First-principles data

Q: What does RPBE//r²SCAN+rVV10 give for the reaction O-SiH(NMe2)2* + NH3 → O-SiH(NH2)(NMe2)* + HNMe2 (co-reactant's ligand exchange; following O-H* + SiH(NMe2)3 → O-SiH(NMe2)2* + HNMe2; the grafted Si is bonded to one O of the surface) on silanol-terminated SiO2(101) in the α-cristobalite structure, α_OH = 4.9 OH/nm² (single silanols only) (1.63 nm² supercell) (remark: r2SCAN+rVV10 missed its lab check on barriers; a higher saddle may lie on the way; the saddle covers only a later part of the step; the saddle may be that of another motion)?
A: The E_a, largest rise from a local minimum to a saddle point is 0.91 eV and the E_TS − E(separated reactants) is 0.57 eV.